First-principles data

[PBE+SOC] hexagonal CuNi (P-6m2) (remark: doubtful): electronic density of states near the Fermi level (within about 0.2 eV) = 0.827 states/eV per atom, largest single-site spin moment (m_max) = 0.000 μ_B
[DFT (PBE)] CoCu3 (Cmmm), -1.5% biaxial strain in the (001) plane (remark: doubtful: the average over energy may be far from the value at the Fermi level itself, and can even change the other way): electronic density of states near the Fermi level (within about 0.2 eV) = 0.699 states/eV per atom, degree of spin polarisation around E_F = -50.58 %